First-principles data

DFT-PBE run on CuIn₂ in C2/m, (010)-oriented surface, d_slab = 8.6 Å finished: computed Eg = 0.0 eV
DFT-PBEsol run on WMo₂ in Cmmm finished: atomic volume = 15 Å^3/atom
DFT-r2SCAN run on YScSi₂O₇ in C2/m, neutral native Si interstitial (Siᵢ), 44 atoms per supercell finished: maximum displacement of a host atom from its unrelaxed position = 0.938 angstrom
DFT (LDA) run on orthorhombic InS in Pnnm, (001) surface, 5.9 Å film finished: ionization potential = 5.6 eV
DFT-PBE run on 6H-ZnS finished: computed Eg = 2.0 eV; vs experiment: band gap 3.84 eV (6H)
DFT-PBEsol run on normal spinel MgGa₂O₄ finished: density = 5.168 g/cm3, mean nearest-neighbour (NN) spacing = 1.981 angstrom, length of lattice vector a = 8.365 angstrom, average distance between Mg and its 4 nearest neighbours = 1.972 angstrom; vs experiment: density 5.33 g/cm³ (inverse spinel), a = 8.28 Å (spinel, polycrystal)
DFT-PBE run on CaMgGe in F-43m, (110)-oriented surface, d_slab = 4.8 Å finished: surface energy γ = 0.6 J/m^2
DFT-PBEsol run on scotlandite (PbSO₃), (010)-oriented surface, d_slab = 5.3 Å finished: surface energy γ = 0.3 J/m^2